When In6AlAsSb6 (Imm2) is calculated with PET-MAD-S 1.6 (machine-learned potential), the shear modulus (Hill average) is 22.13 GPa, the Young's modulus (Hill average) is 57.15 GPa, the highest zone-centre vibration of the computed cell is 306.6 cm⁻¹, the Poisson's ratio (Hill average) is 0.291, the Vickers hardness (empirical estimate) is 3.341 GPa and the longitudinal speed of sound in a polycrystal is 3.709 km/s.
We ran SevenNet-0 (machine-learned potential) on YZn2Al2 (I4/mmm) and found that its shear modulus (Hill average) is 19.85 GPa, its Young's modulus (Hill average) is 55.08 GPa, its elastic constant C11 is 96.84 GPa, its elastic constant C12 is 70.62 GPa, its elastic constant C13 is 70.12 GPa and its elastic constant C33 is 123.0 GPa.
We ran PBEsol on In2CrN3 (C2/m) and found that its shear modulus (Hill average) is 109.7 GPa, its Young's modulus (Hill average) is 277.6 GPa, its highest zone-centre vibration of the computed cell is 618.8 cm⁻¹, its largest spin moment on one atom is 2.644 μB, its Poisson's ratio (Hill average) is 0.266 and its longitudinal speed of sound in a polycrystal is 6.611 km/s.
We ran MACE-MPA-0 (machine-learned potential) on Hf3CuAl3Si2 (P-62m) and found that its shear modulus (Hill average) is 72.32 GPa, its Young's modulus (Hill average) is 186.6 GPa, its elastic constant C11 is 205.8 GPa, its elastic constant C12 is 107.5 GPa, its elastic constant C13 is 114.1 GPa and its elastic constant C33 is 255.7 GPa.
When Ir3In (I4/mmm) is calculated with PET-OMAD-S (machine-learned potential), the shear modulus (Hill average) is 143.6 GPa, the Young's modulus (Hill average) is 376.6 GPa, the elastic constant C11 is 469.3 GPa, the elastic constant C12 is 257.5 GPa, the elastic constant C13 is 264.9 GPa and the elastic constant C33 is 482.2 GPa.
When K2LiP (R3m) is calculated with PET-MAD-S 1.6 (machine-learned potential) (remark: doubtful: it relaxed to a cell whose proportions differ from the given one's by over 8%), the shear modulus (Hill average) is 10.06 GPa, the Young's modulus (Hill average) is 23.77 GPa, the elastic constant C11 is 42.22 GPa, the elastic constant C12 is 14.45 GPa, the elastic constant C13 is 3.90 GPa and the elastic constant C33 is 10.92 GPa.
When Rb4AlGa3Si2Ge2 (Imm2) is calculated with PET-MAD-S 1.6 (machine-learned potential), the shear modulus (Hill average) is 24.19 GPa, the Young's modulus (Hill average) is 58.25 GPa, the highest zone-centre vibration of the computed cell is 434.0 cm⁻¹, the energy of mixing from Rb2Ga2SiGe and Rb2Al2SiGe in the P-6m2 structure is 2.728 meV/atom, the Poisson's ratio (Hill average) is 0.204 and the longitudinal speed of sound in a polycrystal is 4.231 km/s.
We ran PET-OMat-S (machine-learned potential) on Nb5Pd (Cmmm) and found that its shear modulus (Hill average) is 47.76 GPa, its Young's modulus (Hill average) is 131.5 GPa, its Poisson's ratio (Hill average) is 0.377, its longitudinal speed of sound in a polycrystal is 5.210 km/s, its transverse speed of sound in a polycrystal is 2.318 km/s and its elastic Debye temperature is 298.4 K.
We ran PET-OMat-S (machine-learned potential) on Hf3Al4B2 (R32) and found that its shear modulus (Hill average) is 73.08 GPa, its Young's modulus (Hill average) is 185.1 GPa, its highest zone-centre vibration of the computed cell is 614.9 cm⁻¹, its Poisson's ratio (Hill average) is 0.267, its longitudinal speed of sound in a polycrystal is 5.355 km/s and its transverse speed of sound in a polycrystal is 3.021 km/s.
When HfZr4 (Immm) is calculated with PBEsol, the shear modulus (Hill average) is 48.49 GPa, the Young's modulus (Hill average) is 125.5 GPa, the Poisson's ratio (Hill average) is 0.295, the longitudinal speed of sound in a polycrystal is 4.507 km/s, the transverse speed of sound in a polycrystal is 2.432 km/s and the elastic Debye temperature is 288.4 K.
We ran LDA on antifluorite K2S and found that its shear modulus (Hill average) is 10.58 GPa, its Young's modulus (Hill average) is 27.62 GPa, its elastic constant C11 is 39.61 GPa, its elastic constant C12 is 15.53 GPa and its elastic constant C44 is 9.71 GPa.
When Sr4AsP (Cmcm) is calculated with PBEsol, the shear modulus (Hill average) is 24.88 GPa, the Young's modulus (Hill average) is 60.17 GPa, the Poisson's ratio (Hill average) is 0.209, the longitudinal speed of sound in a polycrystal is 4.050 km/s, the transverse speed of sound in a polycrystal is 2.456 km/s and the elastic Debye temperature is 258.3 K.
When CaBr2Cl2 (P-1) is calculated with PET-MAD-S 1.6 (machine-learned potential), the shear modulus (Hill average) is 6.67 GPa, the Young's modulus (Hill average) is 17.42 GPa, the highest zone-centre vibration of the computed cell is 300.1 cm⁻¹, the energy of mixing from CaCl4 and CaBr4 in the P-1 structure is -15.87 meV/atom, the Poisson's ratio (Hill average) is 0.305 and the longitudinal speed of sound in a polycrystal is 2.792 km/s.
When CaZn2Ge2 (C2/m) is calculated with MACE-MPA-0 (machine-learned potential) (remark: doubtful), the shear modulus (Hill average) is 23.13 GPa, the Young's modulus (Hill average) is 61.38 GPa, the Poisson's ratio (Hill average) is 0.327, the longitudinal speed of sound in a polycrystal is 4.101 km/s, the transverse speed of sound in a polycrystal is 2.079 km/s and the elastic Debye temperature is 257.2 K.
When K2VCl3F (Immm) is calculated with PBEsol (remark: not the ground state), the shear modulus (Hill average) is 14.64 GPa, the Young's modulus (Hill average) is 38.20 GPa, the largest spin moment on one atom is 2.279 μB, the Poisson's ratio (Hill average) is 0.305, the longitudinal speed of sound in a polycrystal is 4.421 km/s and the transverse speed of sound in a polycrystal is 2.342 km/s.
When Rb2NaTcO4 (I-4) is calculated with MACE-MPA-0 (machine-learned potential), the shear modulus (Hill average) is 12.64 GPa, the Young's modulus (Hill average) is 33.58 GPa, the elastic constant C11 is 68.30 GPa, the elastic constant C12 is 20.49 GPa, the elastic constant C13 is 24.41 GPa and the elastic constant C33 is 34.16 GPa.